DFT results

DFT (PBEsol) predicts that Cs2CeF6 [Fm-3m] has a magnetic moment per atom of 0.00 μB/atom. r2SCAN+rVV10 predicts that KSe [P63/mmc] has a magnetic moment per atom of 0.00 μB/atom.